Within DFT-PBE, MnP-type CrP ((100) biaxial strain, ε = -4.5%) is found to have an electronic DOS in a window of about ±0.2 eV centered on the Fermi energy of 0.777 states/eV per atom, a strain energy of 61.80 meV/atom and a mean in-plane normal stress in the tension-positive convention of -19.08 GPa. TaNbCo4 (F-43m) (no spin) was studied in AM05, where its electronic DOS in a window of about ±0.2 eV centered on the Fermi energy equals 1.528 states/eV per atom. Within PBE+D3(BJ), VWS4 (P-6m2) (applied [0001]–[11-20] shear of +1.5%) is found to have an electronic DOS in a window of about ±0.2 eV centered on the Fermi energy of 0.295 states/eV per atom, a spin polarization ratio near the Fermi energy of -38.49 %, a largest atomic spin magnetic moment of 0.682 μ_B, a strain energy of 0.208 meV/atom and a σ_shear of 0.270 GPa. Within DFT-PBEsol, Sn2Cu3Ni3 (R-3m) is found to have an electronic DOS in a window of about ±0.2 eV centered on the Fermi energy of 0.439 states/eV per atom. SnMn2V (Fm-3m) was studied in revPBE (remark: doubtful), where its electronic DOS in a window of about ±0.2 eV centered on the Fermi energy equals 0.627 states/eV per atom, its mean Fermi velocity ⟨v_F⟩ equals 2.244 10⁵ m/s, its spin polarization ratio near the Fermi energy equals -92.20 % and its largest atomic spin magnetic moment equals 0.871 μ_B. Mn4HgPb (P-6m2) (+2.4% biaxial strain in the (10-10) plane) was studied in DFT (LDA), where its electronic DOS in a window of about ±0.2 eV centered on the Fermi energy equals 1.004 states/eV per atom, its spin polarization ratio near the Fermi energy equals 17.26 % and its largest atomic spin magnetic moment equals 3.249 μ_B. Ge2Ga2Te5 (P-3m1) (ε_biax = +1.6% in the (0001) plane, all other strains zero) was studied in DFT-PBEsol (remark: doubtful), where its electronic DOS in a window of about ±0.2 eV centered on the Fermi energy equals 0.364 states/eV per atom. TlWCs2F6 (Fm-3m) was studied in rev-vdW-DF2, where its electronic DOS in a window of about ±0.2 eV centered on the Fermi energy equals 1.623 states/eV per atom. Sn2Si3Ge5 (Cm) (+2.4% biaxial strain in the (100) plane) was studied in DFT-PBEsol (remark: doubtful), where its electronic DOS in a window of about ±0.2 eV centered on the Fermi energy equals 0.032 states/eV per atom. Within LAK, LiCu (Pm-3m) is found to have an electronic DOS in a window of about ±0.2 eV centered on the Fermi energy of 0.302 states/eV per atom and a mean Fermi velocity ⟨v_F⟩ of 8.415 10⁵ m/s. HfNbSr2O6 (P4/mmm) was studied in DFT-PBE, where its electronic DOS in a window of about ±0.2 eV centered on the Fermi energy equals 0.229 states/eV per atom. NbTiZrN3 (I4mm) ((001) biaxial strain, ε = +1%) was studied in r²SCAN+rVV10, where its electronic DOS in a window of about ±0.2 eV centered on the Fermi energy equals 0.431 states/eV per atom. PtRu (P-6m2) (at 2 GPa) was studied in SCAN, where its electronic DOS in a window of about ±0.2 eV centered on the Fermi energy equals 1.307 states/eV per atom and its mean Fermi velocity ⟨v_F⟩ equals 3.747 10⁵ m/s. Within AM05, Pd3PtSi4 (Pm) is found to have an electronic DOS in a window of about ±0.2 eV centered on the Fermi energy of 0.247 states/eV per atom. TlCr2 (I4/mmm) (ε_biax = +3% in the (001) plane, all other strains zero) was studied in DFT (LDA), where its electronic DOS in a window of about ±0.2 eV centered on the Fermi energy equals 1.047 states/eV per atom and its mean Fermi velocity ⟨v_F⟩ equals 2.771 10⁵ m/s. MoW2N3 (P-6m2) (-1% uniaxial deformation along [1-100]) was studied in DFT-PBE, where its electronic DOS in a window of about ±0.2 eV centered on the Fermi energy equals 0.540 states/eV per atom, its strain energy equals 1.673 meV/atom and its longitudinal stress in uniaxial tension (+) or compression (−) equals -5.452 GPa. SnCdAu2Te4 (I-42m) (at 1 GPa) was studied in DFT (LDA), where its electronic DOS in a window of about ±0.2 eV centered on the Fermi energy equals 0.136 states/eV per atom. bcc Mo was studied in optB88-vdW, where its electronic DOS in a window of about ±0.2 eV centered on the Fermi energy equals 0.638 states/eV per atom and its mean Fermi velocity ⟨v_F⟩ equals 7.975 10⁵ m/s. zinc-blende VN (F-43m) was studied in DFT (LDA), where its electronic DOS in a window of about ±0.2 eV centered on the Fermi energy equals 1.009 states/eV per atom, its mean Fermi velocity ⟨v_F⟩ equals 2.461 10⁵ m/s and its total energy with respect to the NaCl-type structure equals 232.7 meV/atom. Within revPBE, VTaSiGe (Pmm2) is found to have an electronic DOS in a window of about ±0.2 eV centered on the Fermi energy of 0.491 states/eV per atom. ordered Hf0.8Ti0.2C (Immm) was studied in LAK, where its electronic DOS in a window of about ±0.2 eV centered on the Fermi energy equals 0.112 states/eV per atom. WNbSe2Te2 (P3m1) ((0001) biaxial strain, ε = +3%) was studied in optB88-vdW, where its electronic DOS in a window of about ±0.2 eV centered on the Fermi energy equals 0.598 states/eV per atom, its strain energy equals 21.25 meV/atom and its mean in-plane normal stress in the tension-positive convention equals 4.322 GPa. Within DFT-PBE, Al3Pt2 (P-3m1) is found to have an electronic DOS in a window of about ±0.2 eV centered on the Fermi energy of 0.174 states/eV per atom. Within DFT-PBE, Ba2SbNbO6 (P4/mmm) (remark: doubtful) is found to have an electronic DOS in a window of about ±0.2 eV centered on the Fermi energy of 0.171 states/eV per atom.